## double perovskite Ca2CoReO6
PBE results
formation enthalpy: -2.08 eV atom⁻¹